Within r2SCAN, a Si interstitial in alpha-quartz silicon(IV) oxide (charge +2, atom: Si with 2 O at 1.62 to 1.99 Å, part of the defect) is found to have a Bader charge of Si (ground state) of 1.70 e and a change in the Bader charge of Si (from the perfect crystal) of -1.53 e.

A surface Si atom (bonded to 3 Si, and to O of the adsorbate; 0.4 Å below the adsorbate-free surface's top heavy atom) beside intact adsorbed hexafluoroacetylacetone (enol) on pristine p(2×2)-reconstructed Si(100) with buckled dimers (coverage 0.85 per nm²) was studied in r2SCAN on r2SCAN+rVV10 geometries, where its Bader charge of Si (ground state) equals 0.64 e and its Bader charge of Si (with the core hole, counting its charge) equals -0.34 e.